Calculated properties

## NaGaPb2 (space group P2/m)
r²SCAN results
average volume per atom: 26.6 Å3/atom

## potassium cadmium trichloride (KCdCl3) (space group C2/c), no spin
r²SCAN+U results
ρ: 3.05 g/cc
lab value: KCdCl3 (E24, Pnma): density = 3.33 g/cm³

## BaMgSi (space group P2_1/m)
r²SCAN results
heat of formation: -0.43 eV per atom

## Lu4(CN2)3Cl6 (space group P1)
PBE results
net spin moment: 0.00 μB/atom

## K2CoVO4(OH) (space group Ama2)
r²SCAN+U results
net spin moment: 0.00 μB/atom

## ZrCrB4 (space group Cmmm), no spin
PBE results
B0: 255 GPa

## MnUO4 (space group Imma)
r²SCAN+U results
heat of formation: -2.85 eV per atom

## CrZnSbTe (space group R3m)
r²SCAN results
heat of formation: -0.15 eV per atom